We ran rev-vdW-DF2 on CH₂CH on CH-precovered Ir(111) (7.8 CH/nm²) (1.03 nm² cell) and found that its closest C(ads)–Ir(surf) contact is 2.08 angstrom, its length of the C–H bond in the adsorbed state is 1.10 angstrom and its carbon–carbon bond length in the adsorbate is 1.48 angstrom.